{"formula": "RbVMoCl6", "sg": "#156", "xc": "DFT-HSE06", "average volume per atom [A^3/atom]": 30.6}